Calculated properties

Compound  Space group  Case  Method  Remark  Result
HfCp2Me2 adsorbed on diamond(100)-(2×1), with one H on each dimer atom  -  intact molecule, surface coverage 0.99 nm^-2  ωB97M-V//r²SCAN+rVV10  not checked against measurements  E_slab+ads − E_slab − E_ads,free -0.76 eV
Cl(ads) on IrAl(110), Al/Ir-terminated  -  -  detailed balance with unit sticking on rev-vdW-DF2  this method missed its lab check on binding energies  log10 of the rate constant for desorption in s⁻¹ at 200 °C -20.7; log10 of the rate constant for desorption in s⁻¹ at 300 °C -14.7; log10 of the rate constant for desorption in s⁻¹ at 400 °C -10.4
non-crystalline In–Ga–Zn oxide with [In]:[Ga]:[Zn] = 4:1:1  -  Zn atom (neighbours O at 1.87, 1.91 and 1.93 Å; nearest metal In at 3.05 Å; 1.96 Å from the defect) at an O vacancy holding one H (charge 0; as H on metal; the missing O was bonded to 1 In and 2 Ga; nearest metals In at 1.9 Å, Zn at 2.0 Å, In at 2.4 Å, In at 2.5 Å and Ga at 3.4 Å)  r2SCAN  a learned potential made the glass; the structure isn't a minimum in HSE06; this form is never the stable one in HSE06  l = 0 component of the spin population in the atom's PAW augmentation sphere 0.002 electrons; p spin population ρ_p inside the atom's PAW sphere 0.016 electrons; spin-up minus spin-down d occupation in the atom's PAW sphere 0.019 electrons
diamond cubic elemental silicon  -  interstitial C, charge -1, spin 1/2, about Cs symmetry, nucleus: Si with 4 Si at 2.32 to 2.36 Å, 3.68 Å from the atom with the most spin, mean of 2 alike  PBEsol on HSE06 geometries  -  net spin within the atom's Voronoi cell 0.025 electrons
tungstic oxide  P21/c  interstitial H  r²SCAN with HSE06 band edges  a lower state may be missing  highest stable charge state 1 e; lowest stable defect charge state 0.00 e
Mo2C  Pbcn  interstitial Al  r2SCAN  not checked against measurements  dissolution energy of Al, referenced to bulk Al 4.48 eV
non-crystalline ZrO2 confined between the (001) faces of two TiN electrodes  -  Zr atom (bonded to 5 O at 2.05 to 2.14 Å and 1 N at 2.13 Å; 2.1 Å into the amorphous ZrO2 from the electrode's outer plane) in a stack  r²SCAN ΔSCF  atoms' shifts narrowly missed their lab check; one small model of the interface; the stack has a lower, rebuilt form; a final state screened by an electron from the metal, up to 1 eV under the poorly screened one; the oxide's binding energies are probably too high  Fermi-referenced Zr 3d binding energy of the solid minus the vacuum-referenced value for ZrF4 gas -9.99 eV
SiH2(NHtBu)2 adsorbed on amorphous Al2O3 with 7.2 F per nm²  -  intact molecule, surface coverage 0.45 nm^-2  r²SCAN+rVV10  one small patch, and a learned potential made the glass; the surface is metastable, as it has a lower form; a bond of the surface opens  shortest N(adsorbate)-Al(surface) bond length 2.01 Å; largest Δr(Si–N) upon adsorption 0.127 Å; largest Δr(C–N) upon adsorption 0.076 Å; largest Δr(Si–H) upon adsorption -0.020 Å
benzotriazole adsorbed on 4H-SiC(0001), with one OH on each top Si atom  -  coverage 1.02 per nm², intact  HSE06-D3//r²SCAN+rVV10  not checked against measurements; an idealized termination  E_slab+ads − E_slab − E_ads,free -0.71 eV
polar orthorhombic (Pca21) ZrO2 with Y on 12.5% of the cation sites and compensating vacancies on 3.12% of the O sites, with the dopants clustered on neighbouring sites  -  stress-free, Zr28Y4O62 cell  r²SCAN+rVV10  the polar phase is strongly distorted  volumetric mass density 5.868 g/cm3; effective polar optical phonon frequency 274 1/cm
unmodified cobalt (0001)  -  ordered monolayer of the phosphonic acid C4H11O3P (R-PO(OH)2 → RPO3* + H2, R = butyl), molecules packed at 3.17 per nm², 1 to a cell  r²SCAN+rVV10 on rev-vdW-DF2 geometries  not checked against measurements; uncertain by about 0.2 μB  m_spin(coated FM slab) − m_spin(uncoated FM slab) 0.9 μB per molecule
non-crystalline In–Ga–Zn oxide with [In]:[Ga]:[Zn] = 2:1:2  -  O atom (bonded to 1 In and 2 Zn; 3.97 Å from the defect) at an O vacancy holding one H (charge +1; as H on metal; the missing O was bonded to 1 In, 1 Ga and 1 Zn; nearest metals Ga at 1.6 Å, Zn at 2.0 Å, In at 2.4 Å, Zn at 3.5 Å and Zn at 3.7 Å)  r2SCAN  not checked against measurements; a learned potential made the glass; without the cell's charged background, about 0.2 eV higher per unit of positive charge; with the core hole its sign may differ  O 1s BE shift (initial state only) vs. mean O BE of the defect-free film -0.47 eV; initial-state oxygen 1s core-electron binding energy minus that of the same atom without the defect -0.04 eV